First-principles data

LaBiAl2O6 in #155 was studied in WC, where its calculated direct gap E_g,dir equals 2.691 eV.
Within MACE-MPA-0 (machine-learned potential), double perovskite caesium silver indium bromide is found to have an E_form of -1.3 eV atom⁻¹.